First-principles data

According to r2SCAN+rVV10, an Y4N2Te2S(20-1) slab (C2/m) has a surface energy of 0.88 J/m2. According to r²SCAN, a MgCu5(10-14) slab (R32) has a surface energy of 1.35 J/m2.